Calculated properties

trigonal TiSiC2 (space group P3m1, trigonal), B_C (next to 3 Si and 1 Ti), B doping level: 25%
functional: r2SCAN meta-GGA
theoretical HOMO-LUMO energy gap ΔEHL: 0.000 eV

monoclinic HfWO4 (space group P2_1, monoclinic), neutral Vac_O (site 4 of 4), 24 atoms/cell
functional: WC
theoretical HOMO-LUMO energy gap ΔEHL: 0.062 eV

B20 CoSi (space group P213), neutral Si vacancy, 32-atom cell
functional: GGA-PBE
remark: doubtful: the moment doesn't fit the electron count, so bands are partly filled on this k-mesh
theoretical HOMO-LUMO energy gap ΔEHL: 0.000 eV

hexagonal ordered Mo0.5W0.5S2 (space group P-6m2, hexagonal), neutral Vac_Mo, 24 atoms/cell
functional: PBE+D3(BJ)
remark: doubtful: the moment doesn't fit the electron count, so bands are partly filled on this k-mesh
theoretical HOMO-LUMO energy gap ΔEHL: 0.000 eV

Ge4Si (space group I-4m2), neutral Ge vacancy (site 2 of 5), 50-atom cell
functional: GGA-PBEsol
theoretical HOMO-LUMO energy gap ΔEHL: 0.000 eV

orthorhombic Cs2PbO3 (space group Cmcm, orthorhombic), N_O (3-fold site), N doping level: 16.7%
functional: HSE06 hybrid DFT
theoretical HOMO-LUMO energy gap ΔEHL: 1.993 eV
net spin magnetisation per cell: 1 μ_B
maximum site-projected spin moment: 0.616 μ_B

cubic B4SbP3 (space group P-43m, cubic), neutral Vac_P, 32 atoms/cell
functional: PBE+D3
theoretical HOMO-LUMO energy gap ΔEHL: 0.000 eV

orthorhombic ordered Sn0.75Ge0.25O2 (space group Immm, orthorhombic), neutral Vac_Sn (site 2 of 2), 24 atoms/cell
functional: PBE0
theoretical HOMO-LUMO energy gap ΔEHL: 1.948 eV
net spin magnetisation per cell: 4 μ_B
maximum site-projected spin moment: 0.727 μ_B